Computed values

1. triclinic MoZr₃C₂N₂ [P1], neutral Zr on the Mo site (Zr(Mo)), 32-atom simulation cell, with respect to the elemental phases: PET-MAD-S 1.6 (machine-learned potential) defect formation energy -2.8 eV
2. monoclinic ThCaI₆ [C2/m]: r2SCAN meta-GGA hole mass (harmonic mean over directions) 1.273 m_e
3. orthorhombic CoW₂Mo₃Ta₆ [Immm]: DFT (PBEsol) longitudinal speed of sound in a polycrystal 5.004 km/s, transverse speed of sound in a polycrystal 2.598 km/s, elastic Debye temperature 343.5 K
4. cubic perovskite SrFeO3 [Pm-3m]: r2SCAN meta-GGA density of states within about 0.4 eV of the Fermi level 0.166 states/eV per atom, spin polarisation near the Fermi level 9.66 %, largest spin moment on one atom 3.279 μB; vs measured: ordered moment = 2.7 μB (cubic perovskite, for Fe, spiral order, near-stoichiometric oxygen)